Simulation summary

α-CsCl in Pm-3m / r2SCAN+rVV10 / cesium phonon band centre: 60 cm^-1 / chlorine phonon band centre: 117 cm^-1
CuRbC2 in P4_2/mmc, no. 131 / r2SCAN meta-GGA / rubidium phonon band centre: 65 cm^-1 / copper phonon band centre: 162 cm^-1 / carbon phonon band centre: 625 cm^-1
monoclinic sodium closo-dodecaborate / r2SCAN meta-GGA / sodium phonon band centre: 126 cm^-1 / boron phonon band centre: 722 cm^-1 / hydrogen phonon band centre: 1387 cm^-1
pre-perovskite lead titanate in I4/m, no. 87 / r2SCAN meta-GGA / lead phonon band centre: 79 cm^-1 / titanium phonon band centre: 330 cm^-1 / oxygen phonon band centre: 395 cm^-1
ZrNi4Zn in F-43m / r2SCAN meta-GGA / zirconium phonon band centre: 159 cm^-1 / nickel phonon band centre: 206 cm^-1 / zinc phonon band centre: 134 cm^-1
Ir5B4 in P6_3/mmc, no. 194 / r2SCAN meta-GGA / iridium phonon band centre: 145 cm^-1 / boron phonon band centre: 449 cm^-1
NiBe in Pm-3m / r2SCAN meta-GGA / nickel phonon band centre: 222 cm^-1 / beryllium phonon band centre: 486 cm^-1
ZnMg2LaP3 in P6_3/mmc, no. 194 / r2SCAN meta-GGA / lanthanum phonon band centre: 113 cm^-1 / magnesium phonon band centre: 233 cm^-1 / zinc phonon band centre: 128 cm^-1 / phosphorus phonon band centre: 253 cm^-1
Al3Na4Ge3O12Br sodalite / r2SCAN meta-GGA / sodium phonon band centre: 184 cm^-1 / aluminum phonon band centre: 488 cm^-1 / germanium phonon band centre: 307 cm^-1 / oxygen phonon band centre: 484 cm^-1 / bromine phonon band centre: 75 cm^-1
Mg2Ba2As2O in C2/m, no. 12 / r2SCAN meta-GGA / barium phonon band centre: 81 cm^-1 / magnesium phonon band centre: 279 cm^-1 / arsenic phonon band centre: 139 cm^-1 / oxygen phonon band centre: 299 cm^-1
La2Fe2O3S2 in I4/mmm / r2SCAN meta-GGA / lanthanum phonon band centre: 135 cm^-1 / iron phonon band centre: 156 cm^-1 / oxygen phonon band centre: 372 cm^-1 / sulfur phonon band centre: 206 cm^-1
Mn3PtS8 in R-3m / r2SCAN+rVV10 / manganese phonon band centre: 225 cm^-1 / platinum phonon band centre: 140 cm^-1 / sulfur phonon band centre: 266 cm^-1
CuLuO2 in R-3m, no. 166 / r2SCAN meta-GGA / lutetium phonon band centre: 128 cm^-1 / copper phonon band centre: 158 cm^-1 / oxygen phonon band centre: 450 cm^-1
cubic Laves phase Cr2Ti / r2SCAN meta-GGA / titanium phonon band centre: 240 cm^-1 / chromium phonon band centre: 252 cm^-1
sodium octahydrotriborate in Pmn2_1, no. 31 / r2SCAN+rVV10 / sodium phonon band centre: 118 cm^-1 / boron phonon band centre: 616 cm^-1 / hydrogen phonon band centre: 1362 cm^-1
columbite-type magnesium niobate / r2SCAN meta-GGA / magnesium phonon band centre: 300 cm^-1 / niobium phonon band centre: 253 cm^-1 / oxygen phonon band centre: 454 cm^-1